First-principles data

Calculations on BaTa2N4 (space group Cc) with r²SCAN yield a largest ω_LO among the polar modes of 972 cm-1. Calculations on orthorhombic Cu2CoO3 (space group Pmmn, no. 59) with r²SCAN+U yield a formation energy per atom of -0.94 eV atom⁻¹. With r²SCAN+rVV10, we obtain for rhombohedral SbSiTe3 (space group R-3, no. 148) (at 300 K) a cubic anharmonic force as a percentage of the harmonic force at classical thermal displacements of 18, a percentage of the inverse lifetime of heat-carrying phonons due to four-phonon collisions of 7 and a percentage of κ_lat carried by phonon coherences of 5. Calculations on hexagonal La3CrWO6S3 (space group P63/m, no. 176) (at 600 K) with r²SCAN yield a cubic anharmonic force as a percentage of the harmonic force at classical thermal displacements of 21, a percentage of the inverse lifetime of heat-carrying phonons due to four-phonon collisions of 10 and a percentage of κ_lat carried by phonon coherences of 22. Calculations on hexagonal GaS (space group P-6m2, no. 187) with r²SCAN+rVV10 yield a Ga RMS displacement per axis at 0 K of 0.045 Å and a S RMS displacement per axis at 0 K of 0.051 Å. With r²SCAN+U, we obtain for Ba2SrFe2O6 (space group I4/mmm) (at 600 K) a median mean free path Λ of thermal energy carriers of 17 nm, a median speed of heat-carrying phonons of 2.8 km s⁻¹ and a median τ of heat-carrying phonons of 5.1 ps. With r²SCAN, we obtain for NaTlS2 (space group R-3m) a Na-projected mean phonon frequency of 145 cm-1, a Tl-projected mean phonon frequency of 74 cm-1 and a S-projected mean phonon frequency of 193 cm-1. With r²SCAN+U and HSE06, we obtain for rhombohedral K2MnU3O11 (space group R-3c, no. 167) a static relative permittivity of 20.0.